{"formula": "GaO", "sg": "Immm", "case": "(100) surface, 9.8 Å film", "xc": "r2SCAN+rVV10", "ionization potential (IP) [eV]": 4.93}
{"formula": "ZrTaN3", "sg": "Pnma", "case": "(100) surface, 5.7 Å film", "xc": "r2SCAN+D3(BJ)-ATM", "ionization potential (IP) [eV]": 5.75}
{"formula": "GaAlSe₃ (gallium aluminum selenide)", "case": "neutral missing Se atom (next to 2 Al and 1 Ga) in a sheet, 60-atom supercell", "xc": "r²SCAN", "remark": "doubtful", "ionization potential (IP) [eV]": 5.87}
{"formula": "hexagonal MnBr₂ (manganese bromide)", "sg": "P6₃mc, #186", "case": "two-dimensional (2D) nanosheet, 3 ML", "xc": "rev-vdW-DF2", "ionization potential (IP) [eV]": 6.05}
{"formula": "orthorhombic Pb₃Sn₂SeTe₄", "sg": "Imm2, #44", "case": "(010) facet, t_film = 12.6 Å", "xc": "LDA", "ionization potential (IP) [eV]": 4.55}
{"formula": "monoclinic ordered TlBr₀.₈I₀.₂", "sg": "C2/m, #12", "case": "(100) facet, t_film = 6.8 Å", "xc": "HSE06", "ionization potential (IP) [eV]": 6.02}
{"formula": "Cs2CaCdI6", "sg": "P-3m1", "case": "(10-10) surface, 21.4 Å film", "xc": "HSE06", "ionization potential (IP) [eV]": 6.15}
{"formula": "monoclinic Ga₆P₂As₃Sb", "sg": "Cm, #8", "case": "(010) facet, t_film = 17.9 Å", "xc": "HSE06", "ionization potential (IP) [eV]": 5.17}
{"formula": "NaRhS2", "sg": "P-3m1", "case": "(11-20) surface, 9.0 Å film", "xc": "LDA", "ionization potential (IP) [eV]": 4.84}
{"formula": "tetragonal TiIrO₄ (titanium iridium oxide)", "sg": "I4₁md, #109", "case": "(110) facet, t_film = 9.3 Å", "xc": "v2-sregTM", "ionization potential (IP) [eV]": 6.66}
{"formula": "ScAsSe", "sg": "Pnma", "case": "(001) surface, 9.0 Å film", "xc": "HSE06", "ionization potential (IP) [eV]": 4.98}
{"formula": "rhombohedral SrIn₂P₂ (strontium indium phosphide)", "sg": "R-3m, #166", "case": "(11-20) facet, t_film = 8.2 Å", "xc": "WC", "ionization potential (IP) [eV]": 3.34}
{"formula": "trigonal NaMgCuF₆ (sodium magnesium copper fluoride)", "sg": "P312, #149", "case": "(11-20) facet, t_film = 5.1 Å", "xc": "r2SCAN+rVV10", "remark": "doubtful: the run may have ended in a false, metastable or unconverged electronic or spin state", "ionization potential (IP) [eV]": 8.54}
{"formula": "monoclinic HfZrPtSe₆ (hafnium zirconium platinum selenide)", "sg": "Cm, #8", "case": "two-dimensional (2D) nanosheet, 1 layer thick", "xc": "r2SCAN+rVV10", "ionization potential (IP) [eV]": 5.67}
{"formula": "tetragonal GaAl₂BN₄", "sg": "I-4, #82", "case": "(100) facet, t_film = 4.2 Å", "xc": "r2SCAN+D3(BJ)-ATM", "ionization potential (IP) [eV]": 5.46}
{"formula": "CsKC2", "sg": "Pnma", "case": "(010) surface, 11.7 Å film", "xc": "HSE06", "ionization potential (IP) [eV]": 4.08}
{"formula": "α-GaBr₂", "sg": "Pnna, #52", "case": "(001) facet, t_film = 5.0 Å", "xc": "r²SCAN", "ionization potential (IP) [eV]": 6.89}
{"formula": "BiF3", "sg": "Pnma", "case": "(100) surface, 16.3 Å film", "xc": "r²SCAN", "ionization potential (IP) [eV]": 7.53}
{"formula": "tetragonal Fr₂NbSeBr₅", "sg": "I4mm, #107", "case": "(100) facet, t_film = 15.1 Å", "xc": "HSE06", "ionization potential (IP) [eV]": 6.74}
{"formula": "YAgS2", "sg": "P2/m", "case": "(100) surface, 13.0 Å film", "xc": "r2SCAN+SOC", "ionization potential (IP) [eV]": 5.12}
{"formula": "CdZn3S3Te", "sg": "Cm", "case": "(010) surface, 5.9 Å film", "xc": "HSE12s", "ionization potential (IP) [eV]": 6.34}
{"formula": "monoclinic W₃S₄Te₂", "sg": "Cm, #8", "case": "two-dimensional (2D) nanosheet, 1 layer thick", "xc": "r²SCAN", "remark": "doubtful", "ionization potential (IP) [eV]": 4.78}
{"formula": "orthorhombic ordered La₂S₀.₅Se₂.₅", "sg": "Immm, #71", "case": "(100) facet, t_film = 8.6 Å", "xc": "PBEsol", "ionization potential (IP) [eV]": 5.16}
{"formula": "monoclinic ordered Hf₀.₈Zr₀.₂Se₂", "sg": "C2/m, #12", "case": "two-dimensional (2D) nanosheet, 1 layer thick", "xc": "HSE06+D3", "ionization potential (IP) [eV]": 6.12}
{"formula": "MgAc2O4", "sg": "I4/mmm", "case": "(100) surface, 3.9 Å film", "xc": "r²SCAN", "ionization potential (IP) [eV]": 4.25}
{"formula": "monoclinic ordered Ga₀.₈Al₀.₂As₀.₂Sb₀.₈", "sg": "Cm, #8", "case": "(010) facet, t_film = 4.3 Å", "xc": "PBEsol", "ionization potential (IP) [eV]": 4.96}
{"formula": "orthorhombic Rb₂TlBr₃ (rubidium thallium bromide)", "sg": "Immm, #71", "case": "(001) facet, t_film = 14.3 Å", "xc": "TASK", "ionization potential (IP) [eV]": 5.25}
{"formula": "monoclinic Sn₃Se₄ (tin selenide)", "sg": "C2/m, #12", "case": "(110) facet, t_film = 7.6 Å", "xc": "r2SCAN+D3(BJ)-ATM", "ionization potential (IP) [eV]": 5.20}
{"formula": "As2O3", "sg": "C2", "case": "sheet, 1 layer", "xc": "r2SCAN+D3(BJ)", "ionization potential (IP) [eV]": 6.28}
{"formula": "rhombohedral MgPdF₆ (magnesium palladium fluoride)", "sg": "R-3, #148", "case": "(10-10) facet, t_film = 4.3 Å", "xc": "r2SCAN+D3(BJ)-ATM", "ionization potential (IP) [eV]": 8.68}
{"formula": "KNaPdSe2", "sg": "Cmc21", "case": "(110) surface, 10.7 Å film", "xc": "HISS", "ionization potential (IP) [eV]": 3.93}
{"formula": "ThNI", "case": "two-dimensional (2D) nanosheet", "xc": "HSE06", "ionization potential (IP) [eV]": 6.66}